B3LYP-D4/C-PCM predicts that the second transition state in the aqueous cleavage of the Ge-Cl bond of Ge(OH)3-Cl by HF with H3O⁺ (3 further explicit waters, etchant at 1 mol/L, its parts already together, associative path; at this point: Ge-Cl breaks) has a Ge-Cl distance (bond to the leaving group) of 3.203 Å and a magnitude of the imaginary frequency of 83 cm-1.